Computed values

Q: What does PBEsol against the same mixture relaxed again give for NiAs-type IrSb (compare: mixture)?
A: The PBEsol energy relative to the mixture of competing phases is 110 meV per atom.

Task: estimate the PBEsol against the same mixture relaxed again result for Hf5TaOs4 (space group P4/mmm) (compare: mixture).
Answer: PBEsol energy relative to the mixture of competing phases 32 meV per atom

Task: estimate the PBEsol against the same mixture relaxed again result for TiCo5 (space group Cmmm) (compare: mixture).
Answer: PBEsol energy relative to the mixture of competing phases -33 meV per atom

Q: What does PBEsol against the same mixture give for orthorhombic YCoGa (space group #62) (compare: mixture)?
A: The PBEsol energy relative to the mixture of competing phases is -58 meV per atom.

Task: estimate the PBEsol against the same mixture relaxed again result for chalcopyrite BeGeP2 (compare: mixture).
Answer: PBEsol energy relative to the mixture of competing phases -29 meV per atom

Task: estimate the PBEsol against the same mixture relaxed again result for MoRhP (space group Pnma) (compare: mixture).
Answer: PBEsol energy relative to the mixture of competing phases -21 meV per atom